{"compound": "(100) Sc5AsSe5 surface", "space_group": "C2/m, #12", "system": "film 17.1 angstroms in thickness", "method": "HSE12s", "computed Eg [eV]": 0.0}
{"compound": "(110) Zr3ZnN surface", "space_group": "Cmcm, #63", "system": "film 12.7 angstroms in thickness", "method": "BEEF-vdW", "computed Eg [eV]": 0.0}
{"compound": "(100) TiAu4 surface", "space_group": "I4/m, #87", "system": "film 6.5 angstroms in thickness", "method": "HSE06 hybrid DFT", "computed Eg [eV]": 0.0}
{"compound": "W2Se3Te", "space_group": "Pm, #6", "system": "freestanding sheet, thickness 1 layer", "method": "HSE06+D3(BJ)", "remark": "doubtful", "computed Eg [eV]": 0.4}
{"compound": "YZn2Ga2", "space_group": "P4/nmm", "system": "(100) surface, 8.1 Å film", "method": "HSE12s", "computed Eg [eV]": 0.0}
{"compound": "(001) Ti5In6 surface", "space_group": "Immm, #71", "system": "film 19.8 angstroms in thickness", "method": "WC", "computed Eg [eV]": 0.0}
{"compound": "MgZn4O5", "space_group": "Immm, #71", "method": "HSE06 hybrid DFT", "computed Eg [eV]": 3.1, "experimental value": "Zn0.8Mg0.2O (alloy, wurtzite, P63mc): optical gap = 3.75 eV (film, 300 K, nominal composition, Mg fraction 0.1725 by EDX, Tauc plot of absorption)"}
{"compound": "(110) Hf4C3N surface", "space_group": "P4/mmm, #123", "system": "film 11.4 angstroms in thickness", "method": "HSE06 hybrid DFT", "computed Eg [eV]": 0.0}
{"compound": "(110) Ni5Ga4Al surface", "space_group": "P4/mmm, #123", "system": "film 4.1 angstroms in thickness", "method": "HSE06 hybrid DFT", "computed Eg [eV]": 0.0}
{"compound": "L12 YPd3", "space_group": "Pm-3m", "system": "(111) surface, 9.4 Å film", "method": "DFT-LDA", "computed Eg [eV]": 0.0, "experimental value": "bulk YPd3 (Pm-3m): band gap = 0 eV (a metal, no gap)"}
{"compound": "RbK3C4O4", "space_group": "Amm2", "method": "HSE06 hybrid DFT", "computed Eg [eV]": 3.4}
{"compound": "(010) Ta4Pd surface", "space_group": "Fmmm, #69", "system": "film 9.0 angstroms in thickness", "method": "HSE06 hybrid DFT", "computed Eg [eV]": 0.0}
{"compound": "TiSiC2", "space_group": "R3m, #160", "method": "sX-LDA", "computed Eg [eV]": 1.4}
{"compound": "PtPdZn4", "space_group": "C2/m", "method": "HSE06 hybrid DFT", "computed Eg [eV]": 0.0}
{"compound": "La4CoBiSb", "space_group": "Amm2", "method": "r2SCAN meta-GGA", "computed Eg [eV]": 0.0}
{"compound": "(101) PdZnIn4 surface", "space_group": "P4/mmm, #123", "system": "film 7.4 angstroms in thickness", "method": "HSE06 hybrid DFT", "computed Eg [eV]": 0.0}
{"compound": "stannite CuZn2InS4", "space_group": "I-42m, #121", "method": "HSE06 hybrid DFT", "computed Eg [eV]": 2.1}
{"compound": "Ir4Ag2Rh", "space_group": "Cmcm, #63", "method": "HSE06 hybrid DFT", "computed Eg [eV]": 0.0}
{"compound": "TaNb3Se8", "space_group": "P-3m1, #164", "method": "HSE12s", "computed Eg [eV]": 0.0}
{"compound": "Sr2CdAl7", "space_group": "P-4m2", "method": "HSE06 hybrid DFT", "computed Eg [eV]": 0.0}
{"compound": "Ba8Pd4TeS3", "space_group": "C2/m, #12", "method": "HSE06 hybrid DFT", "computed Eg [eV]": 0.7}
{"compound": "LaCuO3", "space_group": "Pbcm", "method": "sX-LDA", "computed Eg [eV]": 2.5}
{"compound": "SrMg2AuGa", "space_group": "I4mm, #107", "method": "r2SCAN+SOC", "computed Eg [eV]": 0.0}
{"compound": "Mg2SeTe", "space_group": "I-42d, #122", "method": "optB86b-vdW", "computed Eg [eV]": 2.3}
{"compound": "(110) Cs5HF4 surface", "space_group": "I4/m, #87", "system": "film 13.4 angstroms in thickness", "method": "r2SCAN meta-GGA", "remark": "doubtful", "computed Eg [eV]": 3.0}
{"compound": "Ag5Cu4", "space_group": "P-3m1", "system": "(10-11) surface, 9.5 Å film", "method": "HSE06 hybrid DFT", "computed Eg [eV]": 0.0}
{"compound": "(100) tetragonal caesium pertechnetate surface", "system": "film 9.0 angstroms in thickness", "method": "HSE12s", "computed Eg [eV]": 4.8}
{"compound": "(110) Co4NiAl5 surface", "space_group": "P4/mmm, #123", "system": "film 8.0 angstroms in thickness", "method": "HSEsol", "computed Eg [eV]": 0.0}
{"compound": "Na2PdCrF7", "space_group": "Imma, #74", "method": "HSE06 hybrid DFT", "remark": "doubtful: the cells may be in different spin or electronic states, so their differences needn't come from the stated change", "computed Eg [eV]": 3.6}
{"compound": "Ca3Pd", "system": "film with its surfaces parallel to the (010) planes, thickness of about 10 Å, with substitution of the outermost Ca by La", "method": "HSE06 hybrid DFT", "computed Eg [eV]": 0.0}
{"compound": "(110) Rb2PtH6 surface", "space_group": "Fm-3m, #225", "system": "film 6.0 angstroms in thickness", "method": "sX-LDA", "computed Eg [eV]": 4.5}
{"compound": "Sn2PtS6", "space_group": "C2/m, #12", "system": "freestanding sheet, thickness 1 layer", "method": "GW (G₀W₀@r2SCAN)", "computed Eg [eV]": 3.2}